Q: What does r2SCAN+U give for CsV3[BP2O8(OH)2]2·2H2O (space group C2/m)?
A: The depth of the opposite-spin VBM below the overall VBM is 1.92 eV and the energy separation between the spin-up and spin-down conduction band minima is 1.28 eV.

Q: What does r2SCAN+U give for GaV2O4 (space group I41/amd)?
A: The unscreened Drude plasma energy is 1.75 eV, the smallest principal Drude plasma energy ħω_p is 0.07 eV, the lowest-energy plasmon is 1.02 eV, the spectral width of the transmission window above the plasmon is 2.32 eV, the solar absorptance of an opaque sample is 83 % and the VLT (10 nm film) is 94 %.